Computed values

Crystal, Symmetry, System, Theory, Remark, Surface energy [J/m2]
monoclinic CrMoSi2, P2_1, "(001)-oriented surface, 14.1 Å thick", DFT (LDA), doubtful: it includes the strain energy of another functional's geometry, 2.59
trigonal TaTiHfN3, P3m1, "(11-20)-oriented surface, 6.1 Å thick", DFT-r2SCAN, doubtful: it includes the strain energy of another functional's geometry, 2.69
hexagonal RuMo, P-6m2, "(11-20)-oriented surface, 4.1 Å thick", SevenNet-0 (machine-learned potential), -, 2.61
rhombohedral AlGa4P2As3, R3m, "(11-20)-oriented surface, 3.9 Å thick", DFT-r2SCAN, doubtful: it includes the strain energy of another functional's geometry, 0.63
cubic dinickel silicide, Fm-3m, "(110)-oriented surface, 13.2 Å thick", DFT-r2SCAN, doubtful: it includes the strain energy of another functional's geometry, 1.75
NiCoPtAl3, P4mm, "(110) surface, 6.1 Å film", DFT-PBE, -, 1.63
rhombohedral bismuth arsenide, R3m, "(11-20)-oriented surface, 16.7 Å thick", SCAN, doubtful: it includes the strain energy of another functional's geometry, 0.52
fluorite-type Al2Cu, Fm-3m, "(111) surface, 6.6 Å film", EAM (force field), -, 1.05
TiNbB2, Amm2, "(010) surface, 9.9 Å film", MACE-MPA-0 (machine-learned potential), -, 3.13
orthorhombic CoFeB2, Pmc2_1, "(010)-oriented surface, 7.8 Å thick", DFT-PBEsol, -, 3.52
MoN, P63/mmc, "(11-20) surface, 4.2 Å film", DFT-PBE, doubtful: it includes the strain energy of another functional's geometry, 2.43
monoclinic GeSiO4, Pc, "(010)-oriented surface, 7.1 Å thick", PET-OMAD-S (machine-learned potential), -, 1.50